compound & space group & case & method & remark & result \\
\hline
monoclinic Mo$_3$W$_2$ & C2/m & - & DFT (PBEsol) & - & density of electronic states g(E) within roughly 0.2 eV on either side of the Fermi level 0.528 states/eV per atom \\
orthorhombic O$_4$SiTi & Cmmm & - & DFT (PBE) & - & calculated direct band gap 1.116 eV \\
MoPt & - & film, in (001) orientation,, about 10 Å thick ({10-10} on the underlying hexagonal axes), with Ag for the outermost Pt & optB86b-vdW & - & workfunction 5.07 eV \\
orthorhombic CoFe$_2$Ni & Pmmm & (110) facet, 8.1 Å film & DFT (PBEsol) & - & density of electronic states g(E) within roughly 0.2 eV on either side of the Fermi level 1.090 states/eV per atom; spin polarization near the Fermi level -59.68 %; highest spin moment of any atom 2.722 μ_B \\
L12 AlCo$_3$ & - & - & DFT-LDA & - & density of electronic states g(E) within roughly 0.4 eV on either side of the Fermi level 1.598 states/eV per atom; spin polarization near the Fermi level -21.18 %; shear modulus (VRH average) 94.56 GPa; Hill-averaged Young's modulus 250.7 GPa; highest spin moment of any atom 0.428 μ_B; ΔE$_{mix}$ vs. Fm$\bar{3}$m Al and Fm$\bar{3}$m Co -249.4 meV per atom \\
AlB2-type B$_2$Y & P6/mmm & S substituting for B, 1 in 16 & rSCAN & - & density of electronic states g(E) within roughly 0.4 eV on either side of the Fermi level 0.264 states/eV per atom \\
NaSnN & P63mc & - & HSE06+D3(BJ) & - & calculated largest energy gap near the Fermi level 1.903 eV; calculated HOMO-LUMO energy gap ΔE$_{HL}$ 1.903 eV \\
orthorhombic GeNi$_4$Si & Pmn2$_1$ & (100) facet, 3.7 Å film & PET-OMat-S (machine-learned potential) & - & surface energy 1.71 J/m2 \\
orthorhombic HfN$_5$Ti$_2$V$_2$ & Immm & (001) facet, 7.5 Å film & DFT (PBEsol) & - & surface energy 2.87 J/m2 \\
Nb3V & Pmma & - & DFT (PBEsol) & without LO-TO splitting & highest optical phonon frequency at Γ 244 cm⁻¹ \\
orthorhombic Mo$_2$W$_3$ & Fmmm & (010) facet, 6.8 Å film & EAM (force field) & - & surface energy 2.41 J/m2 \\
θ-CuGa$_2$ & P4/mmm & (001) facet, 5.8 Å film & PW91 & doubtful: it includes the strain energy of another functional's geometry & surface energy 0.79 J/m2 \\
monoclinic Al$_3$N$_4$Y & Cm & - & DFT (PBE) & - & unit-cell edge length a 11.93 Å; cell length b 3.297 Å; c-axis lattice parameter 5.770 Å; mass per unit volume 3.760 g cm⁻³; mean nearest-neighbour (NN) spacing 1.946 Å; lattice angle β of the conventional cell 118.4 degrees \\
rhombohedral P$_4$Te$_3$ & R$\bar{3}$m & neutral Te antisite on the P site (3-fold site), 28-atom cell & PBE+D3(BJ) & - & average outward breathing displacement of the defect's nearest neighbours 0.265 Å; maximum host-atom displacement 0.438 Å \\
tetragonal C$_5$HfSi$_4$ & I$\bar{4}$ & (100) facet, 10.6 Å film & r2SCAN meta-GGA & - & E$_{vac}$ − E$_{CBM}$ 5.06 eV \\
trigonal MgS$_2$SeZn$_2$ & P3m1 & under +1.5% of biaxial strain in the (0001) plane (on the ordered crystal's own axes) & DFT (PBE) & - & unit-cell edge length a 4.040 Å; c-axis lattice parameter 9.647 Å \\
Na14Mn2O9 & P-3 & P substituting for O (site 3 of 3), 1 in 9 & r2SCAN meta-GGA & - & net μ$_{spin}$ per cell 9 μ_B; highest spin moment of any atom 4.011 μ_B \\
monoclinic Al$_3$AsInP$_2$Sb & Pm & - & r2SCAN meta-GGA & - & heat of formation -0.46 eV atom⁻¹ \\
hexagonal Mo$_3$N$_4$W & P$\bar{6}$m2 & neutral Mo-site vacancy (site 2 of 2), 32-atom cell, from the pure elements & PET-OMAD-S (machine-learned potential) & - & defect formation enthalpy ΔH$_f$ -0.11 eV \\
rhombohedral HfNiO$_3$ & R$\bar{3}$ & - & PBEsol+U & - & reciprocal of the direction-averaged inverse hole effective mass 1.519 mₑ; highest spin moment of any atom 1.801 μ_B \\
trigonal AlGaInP$_3$ & P3m1 & (11$\bar{2}$0) facet, 6.0 Å film & MACE-MPA-0 (machine-learned potential) & - & surface energy 0.66 J/m2 \\
TaCu & R-3m & - & DFT (PBEsol) & - & density of electronic states g(E) within roughly 0.2 eV on either side of the Fermi level 0.759 states/eV per atom; avg. Fermi velocity v$_F$ 5.311 10⁵ m/s \\
beta-B$_2$Mo & - & (11$\bar{2}$0) facet, 6.0 Å film & DFT (PBEsol) & - & workfunction 4.79 eV \\
BiSbSe$_2$Te & - & neutral Se-site vacancy (next to 1 Bi and 2 Sb) in a sheet, 20-atom cell & DFT (PBEsol) & - & thickness d from the bottommost to the topmost atom 7.149 Å; average outward breathing displacement of the defect's nearest neighbours -0.036 Å; maximum host-atom displacement 0.136 Å \\